Calculated properties

| compound | space group | case | functional | remark | calculated electronic band gap [eV] |
|---|---|---|---|---|---|
| RuFeIrSi | F-43m | (110) surface, 6.2 Å film | r2SCAN | - | 0.0 |
| Sr2SnSb2 | P4/mbm | (100) surface, 8.2 Å film | LDA | - | 0.0 |
| Co2Cu2NiPt3 | P-1, triclinic | - | HSE12 | - | 0.0 |
| Co3NiS6Se2 | C2/m, monoclinic | - | HSE06 | - | 0.0 |
| BaCaN4 | C2, monoclinic | - | OFR2 | - | 0.0 |
| Ti2BN | Cmcm | (001) surface, 7.5 Å film | HISS | - | 0.0 |
| SnVW (1 0 1) surface | I4/mmm, tetragonal | 9.4 Å thick | HSE06 | - | 0.0 |
| MnFe2Ni | R-3m | - | HSE06 | - | 0.0 |
| Fe5Si | P2/m, monoclinic | - | v2-sregTM | - | 0.0 |
| PdPt2Te6 | P-31m, trigonal | - | HSE12s | - | 0.0 |
| Ge4S3SnTe2 | R3m, rhombohedral | - | PBEsol | - | 0.3 |
| orthorhombic CsIO4 (0 0 1) surface | - | 14.4 Å thick | WC | - | 3.2 |
| AlIn2Pt2 | Cm, monoclinic | - | mTASK | - | 0.0 |
| AuCu2 | I4_1/amd, tetragonal | - | v2-sregTM | - | 0.0 |
| BrCs2N3 (1 0 0) surface | P4/mbm, tetragonal | 6.3 Å thick | HSE06 | - | 4.8 |
| ClCuSeTe | P2_1/c, monoclinic | atomically thin sheet, 2 ML | HSE06+D3 | - | 2.1 |
| HfMoNiTi (1 1 0) surface | P4mm, tetragonal | 6.7 Å thick | r2SCAN | - | 0.0 |
| LiS2Sn (10-10) surface | R-3m, rhombohedral | 8.7 Å thick | r2SCAN+SOC | - | 0.7 |
| Se4Sn3 (1 1 0) surface | C2/m, monoclinic | 11.5 Å thick | PBEsol | - | 0.0 |
| S10Sn3V2 | C2/m, monoclinic | atomically thin sheet, 1 monolayer | HSE03 | doubtful: the gap is so narrow that the bands may be crossed or inverted | 0.1 |
| GeSn4Te5 | I4, tetragonal | - | r2SCAN | - | 0.6 |
| KScSeTe (11-20) surface | R3m, rhombohedral | 6.1 Å thick | HSE06 | - | 1.9 |
| BiCaCu (1 0 0) surface | P4/nmm, tetragonal | 11.3 Å thick | TM | - | 0.0 |
| Ag2Te2Se | C2/m | (100) surface, 10.4 Å film | HSE06 | - | 0.0 |
| Cd2Pb4SSe4Te | C2, monoclinic | - | LDA | doubtful: the gap is so narrow that the bands may be crossed or inverted | 0.1 |
| Sn3SiSe8 | C222 | - | SCAN+rVV10 | - | 0.4 |
| PtGeSb | P21/c | (010) surface, 9.7 Å film | PBEsol | - | 0.0 |
| Al6IrSi2 (10-10) surface | P-62m, hexagonal | 5.8 Å thick | HSE06 | - | 0.0 |
| Al3IrNb2 | P6_3/mmc, hexagonal | - | HSE06 | - | 0.0 |
| Ga2TiZr2 (1 0 1) surface | P4/mbm, tetragonal | 6.6 Å thick | PBEsol | - | 0.0 |
| Se5TaTeZr2 | Cm, monoclinic | atomically thin sheet, 1 monolayer | r2SCAN+D3(BJ) | - | 0.0 |
| Br12MoRb2W | R-3m, rhombohedral | - | HSEsol | - | 0.6 |